Simulation summary

Cu2EuLiAs2 (#164)
functional: r2SCAN
V/N: 17.2 Å³/atom

Ga5Pt3Na2 (#72)
functional: r2SCAN
V/N: 18.1 Å³/atom